vacuum-separated ZrO₂ (111) slab containing 5 cation planes and constructed from the non-centrosymmetric orthorhombic structure (space group Pca2_1), polar axis c, with 2 H2O taken up on each face per 46 Å² cell; LDA on r2SCAN+rVV10 geometries (remark: not checked against measurements; includes the effect of the field from its faces' net charge; it may have no barrier to the lower form; only metastable); excess energy per surface area (mean of both faces, relative to the crystal and free H2O at 0 K) 0.361 J/m²; energy relative to the bulk monoclinic (P21/c) phase and free H2O at 0 K 143.3 meV per cation
freestanding (112)-oriented tetragonal Hf₀.₅Zr₀.₅O₂ (P42/nmc) thin film with a thickness of 8 cation layers, indexed on a 3.6 × 3.6 × 5.2 Å cell, Hf and Zr in alternate planes, in-plane lattice relaxed, with areas as cut, bare; r2SCAN on r2SCAN+rVV10 geometries (remark: not checked against measurements; the film left that phase as it relaxed, and what it became depends on the search); excess energy per surface area (mean of both faces, relative to the crystal) 1.501 J/m²; energy relative to the bulk monoclinic (P21/c) phase 543.4 meV per cation; magnitude of the difference between its faces' vacuum levels 0.00 eV
a free-standing (011) film of 8 cation layers cut from polar orthorhombic (Pca21) HfO2, polar axis c, with 4 H2O taken up on each face per 37 Å² cell; PBEsol on r2SCAN+rVV10 geometries (remark: not checked against measurements; includes the effect of the field from its faces' net charge); excess energy per surface area (mean of both faces, relative to the crystal and free H2O at 0 K) -0.417 J/m²; energy relative to the bulk monoclinic (P21/c) phase and free H2O at 0 K -60.8 meV per cation